Crystal & Symmetry & System & Functional & Remark & Result \\
\hline
m-ZrO$_2$ & - & substitutional Pb impurity at the Zr site (PbZr), charge +1, spin 1/2, about C1 symmetry, nucleus: Zr with 7 O at 2.08 to 2.23 Å, 2.08 Å from the atom with the most spin & PBEsol on HSE06 geometries & - & e²qQ/h (⁹¹Zr) -33.7 MHz; Voronoi atomic spin population ρ -0.013 electrons \\
ordered Hf$_{0.5}$Zr$_{0.5}$O$_2$ & #7 & pair made of a substitutional La impurity at the Zr site and a substitutional Sr impurity at the Hf site (LaZr–SrHf), polar orthorhombic phase, Hf and Zr in alternate (001) planes, charge 0, spin 1/2, about C1 symmetry, nucleus: Zr with 8 O at 2.03 to 2.59 Å, 2.2 Å from the atom with the most spin & HSE & the defect's images may have set the spin's place & e²qQ/h (⁹¹Zr) 40.7 MHz; quadrupolar asymmetry parameter η$_Q$ 0.53; Voronoi atomic spin population ρ -0.018 electrons; site-projected net spin of s character (PAW sphere) -0.003 electrons; PAW-sphere p spin population of the atom -0.001 electrons; integrated d spin density inside the atomic PAW sphere -0.014 electrons \\